With DFT (LDA), we obtain for marcasite FeS2 in Pnnm a theoretical band-gap energy of 0.90 eV.